Computed values

| crystal | symmetry | system | theory | remark | result |
|---|---|---|---|---|---|
| ScNi2Ga | Fm-3m, cubic | - | RPBE | not checked against measurements | ballistic conductance per area (across the (001) plane) 0.751 ×10¹⁵ S/m²; ballistic conductance per area (across the (110) plane) 0.842 ×10¹⁵ S/m²; ballistic conductance per area (across the (111) plane) 0.904 ×10¹⁵ S/m²; ballistic conductance per area (mean over all planes) 0.837 ×10¹⁵ S/m² |
| YZnSn | P63/mmc, hexagonal | r2SCAN-relaxed structure | LAK | - | ballistic conductance per area (across the (0001) plane) 0.0938 ×10¹⁵ S/m²; ballistic conductance per area (across the (10-10) plane) 0.161 ×10¹⁵ S/m²; ballistic conductance per area (across the (11-20) plane) 0.161 ×10¹⁵ S/m²; ballistic conductance per area (across the (10-11) plane) 0.161 ×10¹⁵ S/m² |
| tetra-auricupride (CuAu) | - | - | HSE06 | not checked against measurements; the lattice has imaginary phonons at 295 K in one or more functionals | ballistic conductance per area (across the (001) plane) 0.851 ×10¹⁵ S/m²; ballistic conductance per area (across the (100) plane) 0.969 ×10¹⁵ S/m²; ballistic conductance per area (across the (110) plane) 0.916 ×10¹⁵ S/m²; ballistic conductance per area (across the (101) plane) 0.902 ×10¹⁵ S/m²; ballistic conductance per area (across the (111) plane) 0.941 ×10¹⁵ S/m²; ballistic conductance per area (mean over all planes) 0.920 ×10¹⁵ S/m² |
| LaPdAs | P63/mmc, hexagonal | r2SCAN-relaxed structure | HSE06 | its Fermi surface is small, so slight doping could change this greatly | ballistic conductance per area (across the (0001) plane) 0.0192 ×10¹⁵ S/m²; ballistic conductance per area (across the (10-10) plane) 0.0498 ×10¹⁵ S/m²; ballistic conductance per area (across the (11-20) plane) 0.0496 ×10¹⁵ S/m²; ballistic conductance per area (across the (10-11) plane) 0.0462 ×10¹⁵ S/m² |
| Pd5Ga3 | Pbam, orthorhombic | r2SCAN-relaxed structure, c < a < b | HSE06 | - | ballistic conductance per area (across the (001) plane) 0.456 ×10¹⁵ S/m²; ballistic conductance per area (across the (100) plane) 0.402 ×10¹⁵ S/m²; ballistic conductance per area (across the (010) plane) 0.380 ×10¹⁵ S/m²; ballistic conductance per area (across the (110) plane) 0.394 ×10¹⁵ S/m²; ballistic conductance per area (across the (101) plane) 0.444 ×10¹⁵ S/m²; ballistic conductance per area (across the (011) plane) 0.455 ×10¹⁵ S/m² |
| rock-salt hafnium nitride | Fm-3m, cubic | r2SCAN-relaxed structure | r²SCAN | - | ballistic conductance per area (across the (001) plane) 1.07 ×10¹⁵ S/m²; ballistic conductance per area (across the (110) plane) 1.16 ×10¹⁵ S/m²; ballistic conductance per area (across the (111) plane) 1.19 ×10¹⁵ S/m² |
| MgIn | P4/mmm, tetragonal | - | LAK | not checked against measurements | ballistic conductance per area (across the (001) plane) 0.864 ×10¹⁵ S/m²; ballistic conductance per area (across the (100) plane) 0.896 ×10¹⁵ S/m²; ballistic conductance per area (across the (110) plane) 0.985 ×10¹⁵ S/m²; ballistic conductance per area (across the (101) plane) 0.888 ×10¹⁵ S/m²; ballistic conductance per area (across the (111) plane) 0.973 ×10¹⁵ S/m²; ballistic conductance per area (mean over all planes) 0.926 ×10¹⁵ S/m² |
| CsCl-type RuGa | - | r2SCAN-relaxed structure | r²SCAN | - | ballistic conductance per area (across the (001) plane) 1.23 ×10¹⁵ S/m²; ballistic conductance per area (across the (110) plane) 1.30 ×10¹⁵ S/m²; ballistic conductance per area (across the (111) plane) 1.31 ×10¹⁵ S/m² |
| BaAg | Pnma, orthorhombic | relaxed using the r2SCAN functional, b the shortest axis and a the longest | r²SCAN | - | ballistic conductance per area (across the (001) plane) 0.241 ×10¹⁵ S/m²; ballistic conductance per area (across the (100) plane) 0.233 ×10¹⁵ S/m²; ballistic conductance per area (across the (010) plane) 0.279 ×10¹⁵ S/m²; ballistic conductance per area (across the (110) plane) 0.278 ×10¹⁵ S/m²; ballistic conductance per area (across the (101) plane) 0.246 ×10¹⁵ S/m²; ballistic conductance per area (across the (011) plane) 0.274 ×10¹⁵ S/m² |
| SrPtIn4 | Cmcm, orthorhombic | r2SCAN-relaxed structure, a < c < b | PBEsol | - | ballistic conductance per area (across the (111) plane) 0.467 ×10¹⁵ S/m² |
| Nb5Se4 | I4/m, tetragonal | r2SCAN-relaxed structure | r²SCAN | - | ballistic conductance per area (across the (001) plane) 0.448 ×10¹⁵ S/m²; ballistic conductance per area (across the (100) plane) 0.319 ×10¹⁵ S/m²; ballistic conductance per area (across the (110) plane) 0.310 ×10¹⁵ S/m²; ballistic conductance per area (across the (101) plane) 0.440 ×10¹⁵ S/m²; ballistic conductance per area (across the (111) plane) 0.428 ×10¹⁵ S/m² |
| L12 ZrRh3 | - | r2SCAN-relaxed structure | r2SCAN + spin-orbit coupling | - | ballistic conductance per area (across the (001) plane) 0.978 ×10¹⁵ S/m²; ballistic conductance per area (across the (110) plane) 1.00 ×10¹⁵ S/m²; ballistic conductance per area (across the (111) plane) 1.03 ×10¹⁵ S/m² |